| Formula | Symmetry | System | Functional | Result |
|---|---|---|---|---|
| CsMgAgO2 | Cmme | - | HSE06 | calculated smallest direct gap 2.543 eV |
| MgAuAl | F-43m, cubic | - | PET-OMAD-S (machine-learned potential) | highest zone-centre vibration of the computed cell 271.4 cm⁻¹ |
| HfZr2Pt3Zn3 | Amm2, orthorhombic | - | BEEF-vdW | density of states within about 0.2 eV of the Fermi level 0.644 states/eV per atom |
| Ti4ZnInO2 | P-6m2, hexagonal | +2.4% biaxial strain in the (10-10) plane | r2SCAN+D3(BJ)-ATM+SOC | density of states within about 0.2 eV of the Fermi level 0.706 states/eV per atom; energy relative to the unstrained cell 13.42 meV/atom; mean in-plane stress, positive in tension 6.504 GPa |
| In2AlSb3 | Cm, monoclinic | - | LDA | formation energy -0.13 eV per atom |
| Ba2SH2 | I4/mmm, tetragonal | - | PBEsol | calculated smallest direct gap 2.316 eV |
| HfPd2Pt | P4/mmm, tetragonal | - | PBEsol | density of states within about 0.4 eV of the Fermi level 0.334 states/eV per atom; highest zone-centre vibration of the computed cell 221.6 cm⁻¹; energy of mixing from HfPd3 and HfPt3 in the Pm-3m structure -19.98 meV/atom |
| Mg2HgZn5Se8 | P3m1, trigonal | -1.5% uniaxial strain along [11-20] | PBEsol | volume 23.9 Å³ per atom |
| YSc3In2N6 | P2/m, monoclinic | - | SevenNet-0+D3(BJ) (machine-learned potential) | formation energy -1.34 eV per atom |
| Ca2CuIn | P4/mmm | - | LDA | density of states within about 0.2 eV of the Fermi level 0.718 states/eV per atom |
| Ti6In2N | P-3m1, trigonal | - | PBEsol | lowest optical phonon at the zone centre (negative if imaginary) 84.51 cm⁻¹ |
| CdSnTeO6 | P312, trigonal | - | HSE06 | calculated band gap 3.18 eV |
| Cd2Zn2S3Te | R3m, rhombohedral | - | PET-OMAD-S+D3(BJ) (machine-learned potential) | elastic constant C44 13.32 GPa; Poisson's ratio (Hill average) 0.367; longitudinal speed of sound in a polycrystal 4.094 km/s; transverse speed of sound in a polycrystal 1.875 km/s; elastic Debye temperature 220.9 K |
| ReWS3Se | P3m1, trigonal | - | r2SCAN+D3(BJ) | lowest optical phonon at the zone centre (negative if imaginary) 24.17 cm⁻¹ |
| Ag2ZnCl4 | I-4, tetragonal | - | r2SCAN | mean electronic relative permittivity 3.230; long-wavelength refractive index (mean over directions) 1.797; birefringence (extraordinary less ordinary index) -0.034 |
| SiGeO4 | I-4m2, tetragonal | - | TASK | calculated smallest direct gap 6.242 eV |